Th₃AsTe₃ (P2₁/m) was studied in r2SCAN+rVV10, where its shear modulus equals 28 GPa and its Young's modulus equals 71 GPa. Within r2SCAN+rVV10, In₃Te (Imma) is found to have a shear modulus of 9 GPa and a Young's modulus of 24 GPa.